Calculated properties

compound	case	functional	remark	energy of removal at the most favourable site found, using surface ligands where any are needed [eV]
W(110)-(2×1)-O (0.5 ML, threefold hollow sites) after adsorption of 14.2 F atoms/nm²	removal of one surface atom as WOF4(g), simulation cell with a 1.13 nm² cross-section parallel to the surface	rev-vdW-DF2//r²SCAN+rVV10	not checked against measurements; a rebuilt layer, which a real surface needn't reach; an upper bound	1.39
Br-covered GaAs(110) at a coverage of 5.9 Br atoms/nm², starting from the clean surface	removal of one surface atom as GaBr3(g), simulation cell with a 1.35 nm² cross-section parallel to the surface	rev-vdW-DF2//r²SCAN+rVV10	not checked against measurements; a rebuilt layer, which a real surface needn't reach; an upper bound	3.44
fluorinated anatase TiO2(001), with 4.7 terminal F per nm², after adsorbing 0.8 HF per nm²	removal of one surface atom as TiF4(g), 1.28 nm² cell	HSE06//r²SCAN+rVV10	not checked against measurements; a rebuilt layer, which a real surface needn't reach; an upper bound	3.67
initially bare Nb(110), after adsorbing 19.6 H per nm²	removal of one surface atom as Nb(g), 0.92 nm² cell	r²SCAN+rVV10	not checked against measurements; an upper bound	8.51
reconstructed C54 TiSi2(001) slab with 5.1 N per nm² adsorbed	removal of one surface atom as Ti(g), simulation cell with a 1.57 nm² cross-section parallel to the surface	r²SCAN+rVV10	not checked against measurements; a rebuilt layer, which a real surface needn't reach; an upper bound	7.30
F-covered 4H-SiC(11-20) (bare starting surface, 14.9 F nm⁻²)	removal of one surface atom as SiF4(g), simulation cell with a 1.07 nm² cross-section parallel to the surface	RPBE//r²SCAN+rVV10	not checked against measurements; a rebuilt layer, which a real surface needn't reach; an upper bound	0.01
Br-adsorbed Ru(10-10) (θ = 8.7 Br/nm², initially adsorbate-free surface)	removal of one surface atom as RuBr3(g), simulation cell with a 0.92 nm² cross-section parallel to the surface	r²SCAN+rVV10	not checked against measurements; an upper bound; r2SCAN+rVV10's magnetism here may be an artefact	7.68
HF/Si0.5Ge0.5(100)-p(2×2) (buckled dimers) at 6.5 HF nm⁻², from the clean surface	removal of one surface atom as SiF4(g), simulation cell with a 1.23 nm² cross-section parallel to the surface	r²SCAN+rVV10	not checked against measurements; a rebuilt layer, which a real surface needn't reach; an upper bound; one random arrangement of the alloy	2.27